trigonal Zn4Ge4Te3Se in No. 156 / r2SCAN (remark: doubtful: the cell and its end members may not have kept one structure) / ΔE_mix vs. P3m1 ZnGeTe and P3m1 ZnGeSe: 7.318 meV/atom
trigonal Zn4Ge4TeSe3 in No. 156 / vdW-DF3-opt2 (remark: doubtful: the cell and its end members may not have kept one structure) / ΔE_mix vs. P3m1 ZnGeTe and P3m1 ZnGeSe: 7.551 meV/atom